Simulation summary

formula; space group; system; functional; result; lab value
Zr-Pd-Ga compound Zr2PdGa3; Cm, no. 8; (111) surface; r²SCAN; surface energy per unit area 1.6 J/m^2; -
calcium osmium vanadium oxide Ca12OsV7O32; P1, no. 1; -; HSE06; calculated direct gap Eg^dir 2.29 eV; -
tetragonal WCaSr2O6; -; -; r2SCAN+rVV10; "density ρ 6.01 g/cm3; energy relative to competing phases 16 meV/atom; E_coh 6.24 eV per atom"; -
chromium germanium carbide MAX phase; -; (20-23) surface; r²SCAN; surface energy per unit area 1.7 J/m^2; -
silver gallium tin selenide AgGaSnSe4; I-4, no. 82; -; HSE06; "calculated direct gap Eg^dir 1.84 eV; calculated Eg (with SOC) 1.71 eV"; AgGaSnSe4 (tetragonal): band gap 1.7 eV
BaAl2Si2O8; P-3; -; r²SCAN; "rigidity modulus 38 GPa; Young's modulus E 100 GPa"; BaAl2Si2O8 (celsian, C2/c): Young's modulus 100 GPa (ceramic)
In2V2O7; Fd-3m; (111) surface; r²SCAN; surface energy per unit area 0.8 J/m^2; -
CuSe2; Pnnm; (010) surface; RPBE; E_ads(C) from RPBE 3.91 eV; -